Computed values

Within HSE, a neutral v_P center (site 1 of 3) in monoclinic Y6P5As in C2/m (36-atom cell) is found to have a density of states within about 0.4 eV of the Fermi level of 0.139 states/eV per atom.
tetragonal V-Nb-Ga compound V2NbGa2 in P4/mbm was studied in GGA-PBEsol, where its density of states within about 0.4 eV of the Fermi level equals 0.603 states/eV per atom.
CoPdNiSi6 in P3m1 was studied in GGA-PBEsol (remark: doubtful), where its density of states within about 0.4 eV of the Fermi level equals 0.213 states/eV per atom.
A neutral Hf_Zn center in tetragonal Hf-Pt-Zn compound HfPt9Zn2 in P4/mmm (24-atom cell) was studied in r2SCAN+SOC, where its density of states within about 0.4 eV of the Fermi level equals 0.572 states/eV per atom.